Calculated properties

Compound & Space group & System & Method & Remark & Result \\
\hline
Sn2GeSi5 & Cmm2 & - & MS0 & - & electron effective mass 0.29 m_e \\
orthorhombic Lu$_4$P$_3$Sb & Cmmm, No. 65 & - & DFT (PBEsol) & - & theoretical band gap 0.00 eV \\
TaNb3W2Zn2 & I4mm & - & DFT (PBEsol) & - & density of states within about 0.4 eV of the Fermi level 0.524 states/eV per atom; shear modulus (Hill average) 89.89 GPa; Young's modulus (Hill average) 234.7 GPa; highest zone-centre vibration of the computed cell 243.1 cm⁻¹; energy of mixing from Nb2WZn and Ta2WZn in the P4/mmm structure 0.328 meV/atom; Poisson's ratio (Hill average) 0.305 \\
ordered Ba$_{0.8}$Sr$_{0.2}$Te & R$\bar{3}$m, #166 & +1.2% uniaxial strain parallel to [0001] & B3PW91 & - & theoretical band gap 2.78 eV \\
C$_{3}$TiVW & P3m1, #156 & - & r2SCAN meta-GGA & - & formation energy -0.53 eV/atom \\
Ga$_{2}$N$_{2}$Ti$_{3}$V & P3m1, #156 & - & DFT (PBEsol) & - & volume 12.3 Å³/atom \\
Ti$_{2}$ZnZr$_{3}$ & P4/mmm, #123 & - & HISS & without LO-TO splitting & highest zone-center phonon 243 cm-1 \\
AgGaZr$_{6}$ & Pm$\bar{3}$, #200 & - & SevenNet-l3i5 (machine-learned potential) & - & longitudinal speed of sound in a polycrystal 4.207 km/s; transverse speed of sound in a polycrystal 1.873 km/s; elastic Debye temperature 226.9 K \\